According to DD-PBE0 on HSE06 geometries, B on C's site next to B on Si's site in 3C-SiC [F-43m] (3C polytype, charge +1, spin 1/2, about Cs symmetry, nucleus: Si with 3 C at 1.87 to 1.90 Å and 1 B at 1.93 Å, 1.93 Å from the atom with the most spin) (remark: probably depends on the cell's size; the isotropic part lacks core polarization) has a ²⁹Si isotropic hf coupling (Axx + Ayy + Azz)/3 of 14.9 MHz and an anisotropic ²⁹Si hyperfine constant b (A∥ = a + 2b) of 0.57 MHz.